DFT results

When Ru2TaGe (I4/mmm, No. 139) is calculated with HSE, the density of states within about 0.2 eV of the Fermi level is 0.269 states/eV per atom and the mean Fermi velocity is 6.521 10⁵ m/s.
When Pb4SnS4Se (C2) is calculated with HSE (remark: doubtful: the cell's symmetry or starting geometry may have kept it from a lower structure), the calculated widest gap near the Fermi level is 0.515 eV and the calculated gap between filled and empty levels is 0.515 eV.
We ran HSE on ordered SrTe0.1S0.1Se0.8 (Cmmm, No. 65) and found that its volume is 31.2 Å³/atom.
We ran r²SCAN on the neutral point defect V_Sc in CuScCaSe3 (P21/m, No. 11) (24-atom cell) and found that its mean outward shift of the defect site's first shell of neighbours is 0.064 Å and its largest shift of a host atom is 0.216 Å.
We ran optB88-vdW on BaAg2 (P6/mmm) and found that its density of states within about 0.2 eV of the Fermi level is 0.399 states/eV per atom and its mean Fermi velocity is 5.866 10⁵ m/s.
When the neutral point defect Li_i in OsBaTeO6 (P312, No. 149) (27-atom cell, from the pure elements) is calculated with AM05 (remark: doubtful: it includes the strain energy of another functional's geometry), the defect formation energy is -1.95 eV.
We ran r²SCAN on Ni10ScLa (Pmmm, No. 47) and found that its density of states within about 0.4 eV of the Fermi level is 0.893 states/eV per atom, its spin polarisation near the Fermi level is -50.53 % and its largest spin moment on one atom is 0.528 μB.
When a neutral In vacancy (6-fold site) in CdZnIn4O8 (R3m) (28-atom cell, from the pure elements) is calculated with r²SCAN, the defect formation energy is 8.95 eV.
When CuAgMg4(100) surface (I422, No. 97) (13.0 Å film) is calculated with r²SCAN+rVV10, the surface energy is 1.19 J/m2.
When CuPdYLa (F-43m, No. 216) is calculated with HSE (remark: doubtful), the mean Fermi velocity is 5.089 10⁵ m/s.
When NiCu3Al3 (R3m) is calculated with EAM (force field) (remark: doubtful: it relaxed to a cell whose proportions differ from the given one's by over 8%), the volume is 13.9 Å³/atom.
We ran r²SCAN on a (10-10)-oriented slab of PdPt2Sr6 (about 13 Å thick (on the ordered crystal's own axes)) and found that its work function is 2.66 eV.